Simulation summary

Formula  Space group  System  Theory  Remark  Result
HfZrO4  Pc  F on O's site next to Mg on Hf's site, polar orthorhombic phase, Hf and Zr in alternate (001) planes, charge 0, spin 1/2, on the O site with 1 Hf and 2 Zr at a mean 2.11 Å, about C1 symmetry, nucleus: F with 2 Zr at 2.11 to 2.25 Å and 1 Mg at 2.28 Å, part of the defect, 3.03 Å from the atom with the most spin  r²SCAN on HSE06 geometries  this charge is never the stable one; in a test radical the isotropic part was over 25% off the all-electron value  isotropic ¹⁹F hyperfine coupling constant -2.11 MHz; anisotropic hf coupling A_aniso of ¹⁹F (A∥ = A_iso + 2A_aniso) 4.07 MHz
sapphire (alumina)  -  Ca-F pair (Ca_Al–F_O), charge +1, spin 1/2, about C1 symmetry, nucleus: F with 2 Al at 1.83 to 1.99 Å and 1 Ca at 2.10 Å, part of the defect, 5.73 Å from the atom with the most spin  DD-PBE0 on HSE06 geometries  -  isotropic ¹⁹F hyperfine coupling constant -0.81 MHz; anisotropic hf coupling A_aniso of ¹⁹F (A∥ = A_iso + 2A_aniso) 0.90 MHz; net unpaired spin inside the atomic Voronoi polyhedron 0.000 electrons
hexagonal La2O3  P-3m1  F on O's site next to Si on La's site, charge +1, spin 1/2, on the O site with 6 La at a mean 2.73 Å, about C1 symmetry, nucleus: F with 5 La at 2.55 to 2.89 Å, part of the defect, 2.73 Å from the atom with the most spin  PBEsol on HSE06 geometries  this charge is never the stable one; the cell is far too small for this state; in a test radical the isotropic part was over 25% off the all-electron value  isotropic ¹⁹F hyperfine coupling constant 3.64 MHz; anisotropic hf coupling A_aniso of ¹⁹F (A∥ = A_iso + 2A_aniso) -0.39 MHz
monoclinic zirconia  -  Nb-F pair (Nb_Zr–F_i), charge -2, spin 1, about C1 symmetry, nucleus: F with 3 Zr at 2.20 to 2.40 Å and 5 O at 2.30 to 2.53 Å, part of the defect, 3.28 Å from the atom with the most spin  r²SCAN on HSE06 geometries  in a test radical the isotropic part was over 25% off the all-electron value  isotropic ¹⁹F hyperfine coupling constant 2.65 MHz; anisotropic hf coupling A_aniso of ¹⁹F (A∥ = A_iso + 2A_aniso) 2.80 MHz
wurtzite GaN  P63mc  Cd on Ga's site next to interstitial F, charge -1, spin 1/2, about C1 symmetry, nucleus: F with 3 Ga at 1.99 to 2.17 Å, 1 N at 2.24 Å and 1 Cd at 2.37 Å, part of the defect, 2.24 Å from the atom with the most spin  DD-PBE0 on HSE06 geometries  -  isotropic ¹⁹F hyperfine coupling constant 87.4 MHz; anisotropic hf coupling A_aniso of ¹⁹F (A∥ = A_iso + 2A_aniso) 98.9 MHz; net unpaired spin inside the atomic Voronoi polyhedron 0.046 electrons
B1 magnesium oxide  -  F-N pair (F_O–N_O), charge +1, spin 1/2, about C2 symmetry, nucleus: F with 6 Mg at 2.17 to 2.25 Å, part of the defect, 2.98 Å from the atom with the most spin  HSE06  in a test radical the isotropic part was over 25% off the all-electron value  isotropic ¹⁹F hyperfine coupling constant -13.4 MHz; anisotropic hf coupling A_aniso of ¹⁹F (A∥ = A_iso + 2A_aniso) 1.01 MHz
ZrSiO4 (zirconium silicate)  I41/amd, No. 141  F-H pair (F_O–H_i), charge -1, spin 1/2, about C1 symmetry, nucleus: F with 1 Si at 1.96 Å, 1 H at 2.03 Å and 2 Zr at 2.25 to 2.30 Å, part of the defect, 2.3 Å from the atom with the most spin  DD-PBE0 on HSE06 geometries  -  isotropic ¹⁹F hyperfine coupling constant 8.67 MHz; anisotropic hf coupling A_aniso of ¹⁹F (A∥ = A_iso + 2A_aniso) 12.5 MHz; net unpaired spin inside the atomic Voronoi polyhedron 0.022 electrons
m-hafnium oxide  -  Ba-F pair (Ba_Hf–F_O), charge 0, spin 1/2, on the O site with 3 Hf at a mean 2.08 Å, about C1 symmetry, nucleus: F with 2 Hf at 2.06 to 2.19 Å and 1 Ba at 2.40 Å, part of the defect, 4.95 Å from the atom with the most spin  PBEsol on HSE06 geometries  this charge is never the stable one; in a test radical the isotropic part was over 25% off the all-electron value  isotropic ¹⁹F hyperfine coupling constant 0.08 MHz; anisotropic hf coupling A_aniso of ¹⁹F (A∥ = A_iso + 2A_aniso) 1.07 MHz
hafnon (hafnium silicate)  -  F-Si pair (F_O–Si_Hf), charge 0, spin 1/2, about C1 symmetry, nucleus: F with 1 Si at 1.62 Å and 1 Hf at 2.43 Å, part of the defect, 2.78 Å from the atom with the most spin  DD-PBE0 on HSE06 geometries  -  isotropic ¹⁹F hyperfine coupling constant 243 MHz; anisotropic hf coupling A_aniso of ¹⁹F (A∥ = A_iso + 2A_aniso) 20.4 MHz; net unpaired spin inside the atomic Voronoi polyhedron 0.040 electrons
germanium-I  -  vacancy-F pair (V_Ge–F_i), at the measured lattice, charge -1, spin 1, about Cs symmetry, nucleus: F with 1 Ge at 1.81 Å, part of the defect, 2.73 Å from the atom with the most spin  PBEsol on HSE06 geometries  the ground state is unsure; probably depends on the cell's size; not a gapped ground state in this method; in a test radical the isotropic part was over 25% off the all-electron value  isotropic ¹⁹F hyperfine coupling constant 45.2 MHz; anisotropic hf coupling A_aniso of ¹⁹F (A∥ = A_iso + 2A_aniso) -6.18 MHz